Simulation summary

HSE06 on r²SCAN geometries gives a Zn atom (bonded to 4 O; 3.86 Å from the defect) at interstitial H (charge -1; as H on metal; nearest metals In at 1.9 Å, Ga at 1.9 Å, Zn at 2.6 Å, Ga at 2.8 Å and Zn at 3.1 Å) in a-InGaZnO (In:Ga:Zn = 1:4:1) (remark: such values missed their lab check; a learned potential made the glass; usually not the lowest form at this charge; includes a lasting rearrangement of the glass) a ⁶⁷Zn NMR quadrupolar coupling parameter C_Q of 15.6 MHz.
RPBE on rescaled r²SCAN geometries gives Ar(i) in dititanium nitride (Ti2N) (P42/mnm) (at 1 bar Ar, assuming no compound formation) (remark: not checked against measurements) a log₁₀ c_eq (dissolved Ar atoms per host atom, T = 100 °C) of -121.6, a log₁₀ c_eq (dissolved Ar atoms per host atom, T = 400 °C) of -70.4 and a log₁₀ c_eq (dissolved Ar atoms per host atom, T = 800 °C) of -46.7.
rev-vdW-DF2 gives an ordered monolayer of the phosphonic acid C12H11O3P (R-PO(OH)2 → RPO3H* + ½ H2, R = biphenyl-4-yl) on bare Cu(100) (3.94 molecules per nm², 2 per cell) (remark: this kind of calculation missed its lab check; such tilts were far too large) an average cant angle of the tails, measured from the surface normal of 30 deg.
PBEsol predicts that B1-phase AlN with Mg occupying 16.7% and Sn occupying 16.7% of cation sites (stress-free, Al32Mg8Sn8N48 SQS supercell, one configuration) (remark: the same calculation in r2SCAN+rVV10 missed its lab check) has a relative energy with respect to the wurtzite phase of 217.3 meV per formula unit.
r²SCAN + harmonic transition-state theory on rescaled RPBE geometries and vibrations predicts that B(i) migration in iron (Fe) (Im-3m) (ferromagnetic, B2H6 and H2 partial pressures of 1 bar each, assuming a dilute solution and no compound formation) (remark: the same calculation in RPBE missed its lab check on diffusivities; this functional tends to overestimate metals' moments; beyond the dilute limit, so only a formal value) has a log10 permeability in atoms/(m·s) at 400 °C of 17.6 and a log10 permeability in atoms/(m·s) at 800 °C of 21.5.
r²SCAN on r²SCAN+rVV10 geometries predicts that a free-standing (001) film of 6 cation layers cut from monoclinic (P21/c) ZrO2 (2×1 cell, bare, doped with 2 N for O and 1 O vacancy per 54 Å² cell, dopants in the outermost cation layer) (remark: not checked against measurements) has an E_sol (NH3 in, H2O out) of 2.665 eV per N and a Δ(E_vac,near − E_vac,far) on doping (faces near to and far from the dopants) of -0.72 eV.
ωB97M-V//r²SCAN+rVV10 predicts that the reaction SnBr3* + F* → Sn vacancy + SnFBr3(g) at a top Sn atom (originally bonded to 6 F) on SnF4(001) surface (1.65 nm² supercell) (remark: not checked against measurements; a state may be metastable) has a ΔE_des of the etch product of 2.07 eV.
a mean-field microkinetic model on r²SCAN+rVV10//rev-vdW-DF2 (worse than guessing on published processes) predicts that thermal ALD of TiSi2 on Si-terminated C49-TiSi2(021) (axes a < c < b) from Ti(N(CH3)2)3Cp, then Si2Cl6, then H2 (doses: 10 Pa for 2 s then 100 Pa for 10 s then 100 Pa for 10 s, with 5 s purges) (remark: this model missed its lab check; the model has no sink for the precursor's carbon, so any that stays limits growth; no growth of TiSi2, with solid TiN favoured; that may be false, as this functional puts deposition too far uphill) has a net Si growth per cycle at 100 °C of 0.00 atoms/nm², a net Ti growth per cycle at 100 °C of 0.00 atoms/nm², a net Si growth per cycle at 200 °C of 0.00 atoms/nm², a net Ti growth per cycle at 200 °C of 0.00 atoms/nm², a net Si growth per cycle at 300 °C of 0.00 atoms/nm² and a net Ti growth per cycle at 300 °C of 0.00 atoms/nm².
r²SCAN+rVV10 predicts that the polar Pca2₁ phase of Hf0.5Zr0.5O2 with 3.12 cat.% Mg and 6.25 cat.% Ta (σ = 0, one Zr15Hf14Ta2MgO64 SQS supercell, coherent polarization reversal with polar/spacer layer exchange) (remark: not checked against measurements) has an energy of the switched state referenced to the as-built state, dopants staying on the same sites of -0.9 meV per formula unit and a spontaneous polarisation along c, taken as half the switched charge of 53.5 μC/cm².
transition-state theory on RPBE//r²SCAN+rVV10 gives the reaction O-Ti(OEt)3* + H → O-Ti(OEt)2* + EtOH (ligand's removal by a hydrogen atom; following O-H* + Ti(OEt)4 → O-Ti(OEt)3* + EtOH; the grafted Ti is bonded to one O of the surface) on α-cristobalite SiO2(101) with 4.9 single silanols per nm² (1.63 nm² cell) (remark: not checked against measurements) a log10 reaction rate (s⁻¹ per free site, from the gas, 1 Torr, 100 °C) of -0.9, a log10 reaction rate (s⁻¹ per free site, from the gas, 1 Torr, 200 °C) of 0.2, a log10 reaction rate (s⁻¹ per free site, from the gas, 1 Torr, 300 °C) of 1.0 and a log10 reaction rate (s⁻¹ per free site, from the gas, 1 Torr, 400 °C) of 1.5.
ωB97M-V//ωB97X-D3(BJ) gives the vapor-phase conversion of Pt(CH3)2(CO)2 and N2O to PtO(CH3)2(CO)2 and N2 via oxygen transfer (remark: this method missed its lab check on activation energies; a far lower saddle may exist) an activation enthalpy at 298 K relative to the separated reactants on the singlet surface of 214.1 kJ mol⁻¹.
PBEsol on HSE06 geometries predicts that the Zr(Al)–S(N) complex in aluminum nitride (AlN) (charge 0, spin 1, about C3v symmetry, nucleus: Al with 4 N at 1.87 to 1.96 Å, 2.76 Å from the atom with the most spin, mean of 3 alike) (remark: the isotropic part lacks core polarization) has a ²⁷Al Fermi contact coupling A_iso of 5.30 MHz and a ²⁷Al anisotropic hyperfine constant b (A∥ = a + 2b) of 0.69 MHz.
HSE06 gives C_Ga near the Si3N4/GaN heterointerface on the polar faces (interface 1 (Si3N4 on Ga-polar GaN(0001)), 0.5 Å into the GaN) (remark: one site in one model; a metastable level; includes a wider rearrangement of the stack; this method missed its lab check) a trap energy E_T − E_V for the 0/-1 transition, with respect to the GaN valence band of 2.67 eV.
optB86b-vdW on r²SCAN geometries gives Li(Al) in AlIr (Pm-3m) (remark: not checked against measurements; may not be converged with the cell's size) a heat of solution of lithium (references: bulk Li and bulk Al) of -0.18 eV.
HISS gives a regular Si-O bond near the interface of HfO2/nitrided SiO2 on Si(001) (1.4 Å into the amorphous SiO2 from interface 2, the first interface of SiO2 with HfO2, total charge 0, reaction: Si-O + H2O → Si-OH + H-O) (remark: one path at one site in one model; not checked against measurements) a relative energy of the transition state (zero: separated neutral site and H2O gas molecule) of 0.95 eV and a final-state energy relative to the isolated neutral site and gas-phase H2O of 0.57 eV.
ωB97M-V/C-PCM//B3LYP-D4 predicts that the aqueous cleavage of the Si-O bond of SiH-O at a corner of the cage Si4O6, whose other corners bear H (a cluster model of hydrogen silsesquioxane) by water (helped by H3PO4) (3 further explicit waters, etchant at 1 mol/L, associative path) (remark: this method missed its lab check) has a ΔG(separated reactants → adduct Int2) at 25 °C of 43.5 kJ mol⁻¹.
transition-state theory on r²SCAN+rVV10 gives the reaction Si-N + HCl → Si-Cl + H-N of one molecule with one Si-N bond in a-SiCN:H with 21 at.% H (modeled as Si46N32C26H28) (one site selected as typical, initial bond length 1.73 Å, attacked Si linked to 2 N and 2 C, leaving-group N to 3 Si at 121° and 122° to the bond being broken) (remark: not checked against measurements; the glass is a bond-switching model; this glass's gap and easiest reactions may be those of defects; the attacked bond doesn't fully break; no tunnelling or back reaction) a base-10 logarithm of the unimolecular rate constant in s⁻¹ for reaction of the pre-reactive complex at 400 °C of 6.0, a common logarithm of the rate per bond in s⁻¹ at sorption equilibrium with 1 bar of gas at 400 °C of -9.5, a base-10 logarithm of the unimolecular rate constant in s⁻¹ for reaction of the pre-reactive complex at 900 °C of 8.9 and a common logarithm of the rate per bond in s⁻¹ at sorption equilibrium with 1 bar of gas at 900 °C of -3.0.
r²SCAN+rVV10 gives a single W adatom on Au(111) under 3% of biaxial tension a hcp-site energy referenced to the fcc site of -0.045 eV.
HSE06 on r²SCAN geometries predicts that an O atom (bonded to 2 Ga and 1 Zn; 3.56 Å from the defect) at interstitial H (charge -1; as H on metal; nearest metals Zn at 1.7 Å, Zn at 1.9 Å, Zn at 2.0 Å, Zn at 3.1 Å and Zn at 3.4 Å) in a-InGaZnO (In:Ga:Zn = 1:3:6) (remark: such values missed their lab check; a learned potential made the glass; usually not the lowest form at this charge; includes a lasting rearrangement of the glass) has a ¹⁷O C_Q of 5.24 MHz.
LAK on r²SCAN geometries gives an In atom (bonded to 6 O; 3.56 Å from the defect) at an O vacancy (charge +2; the missing O was bonded to 3 In; nearest metals In at 2.3 Å, In at 2.3 Å, In at 2.6 Å, In at 3.0 Å and In at 3.5 Å) in In2O3 (amorphous) (remark: such values missed their lab check, which had only other elements; a learned potential made the glass; includes a lasting rearrangement of the glass) a quadrupole coupling constant C_Q of ¹¹⁵In of 177 MHz.
HSE06 on r²SCAN geometries predicts that an O atom (bonded to 3 In and 1 Zn at 2.04 to 2.28 Å) in a-InGaZnO (In:Ga:Zn = 10:1:1) (defect-free quenched configuration #5) (remark: such values missed their lab check; a learned potential made the glass) has a ¹⁷O C_Q of 3.64 MHz.
LAK on r²SCAN geometries predicts that an O atom (bonded to 4 Ga; 3.25 Å from the defect) at an O vacancy holding one H (charge +1; as H on metal; the missing O was bonded to 1 In and 2 Ga; nearest metals Ga at 1.9 Å, In at 2.2 Å, Ga at 2.3 Å, Ga at 3.1 Å and Ga at 3.7 Å) in amorphous In-Ga oxide (In:Ga = 1:2) (remark: such values missed their lab check; a learned potential made the glass) has a ¹⁷O C_Q of 2.71 MHz.
harmonic transition-state theory on RPBE//rev-vdW-DF2 gives ring cleavage of surface-bound cyclo[C(CH)CCCCH(O)] to give the open-chain species CHC(C)CH(O)CC* on Ir(100) a decadic logarithm of the forward rate coefficient in s⁻¹ at 200 °C of 5.2, a decadic logarithm of the forward rate coefficient in s⁻¹ at 300 °C of 6.7, a decadic logarithm of the forward rate coefficient in s⁻¹ at 400 °C of 7.7 and a lg(k_rev/s⁻¹) at 300 °C of 3.9.
r²SCAN on r²SCAN+rVV10 geometries gives an unsupported 6-cation-layer HfO2 (001) slab cleaved from the monoclinic P21/c phase (Ta,N co-doped 2×1 cell, 1 Ta on Hf and 1 N on O per 53 Å² cell, bare, dopants in the second cation layer) (remark: not checked against measurements) a solution energy, taking up monoclinic TaON and giving off monoclinic HfO2 of 0.415 eV per Ta and a Δ(E_vac,near − E_vac,far) on doping (faces near to and far from the dopants) of -0.22 eV.